Simulation summary

TaW in Pm-3m | r²SCAN | bulk resistivity at room temperature 7 μΩ cm
Fe15Co in Pm-3m | GGA-PBEsol | bulk resistivity at room temperature 10 μΩ cm
ErSi in Cmcm | r²SCAN | bulk resistivity at room temperature 22 μΩ cm
ScZrNi2Al4 in Amm2 | r²SCAN | bulk resistivity at room temperature 19 μΩ cm
Pt5AgP in P4/mmm | PBEsol with spin–orbit coupling | bulk resistivity at room temperature 27 μΩ cm
Ti3CSe in Cmcm | r²SCAN | bulk resistivity at room temperature 62 μΩ cm
HfRh3Zn2 in P-3m1 | r²SCAN | bulk resistivity at room temperature 10 μΩ cm
TaPt2 in Cmcm | PBEsol with spin–orbit coupling | bulk resistivity at room temperature 27 μΩ cm